compound	case	method	remark	result
gas-phase reaction MoO2(acac)2 → MoO2(CH3C(O)CHC(CH2)O) + Hacac	Hacac: acetylacetone (enol), acac: acetylacetonate	PBE0-D3(BJ)	-	imaginary frequency of the transition state (magnitude) 1040 cm⁻¹; breaking C-H bond distance at the TS 1.542 angstrom; breaking Mo-O bond distance at the TS 2.484 angstrom; O-H bond length in the transition state (forming bond) 1.166 angstrom
defect complex of an indium vacancy and an added hydrogen atom near the a-HfO2/a-In3GaZn2O8 heterointerface	z = 3.2 Å into amorphous In3GaZn2O8, with z = 0 at interface 1	hybrid DFT (HSE06)	one site in one model; the glass itself may hold the carrier; this method missed its lab check	0/-2 trap level above the valence band edge of amorphous In3GaZn2O8 1.40 eV